Computed values

crystal; system; functional; remark; result
monocation [Sn(NH3)(OH)(H2O)2]⁺ in water solution; disphenoidal, singlet; B3LYP-D4/C-PCM with 12 explicit outer waters; -; H-bond count with outer waters (solute as donor) 4
polar orthorhombic (Pca21) HfO2 with Mg on 3.12% of the cation sites, compensating vacancies on 1.56% of the O sites and uncompensated vacancies on 3.12% of the O sites; stress-free, one quasi-random Hf31MgO61 cell; DFT-r2SCAN; not checked against measurements; "K_VRH 208 GPa; polycrystalline shear modulus in the Hill approximation 106 GPa"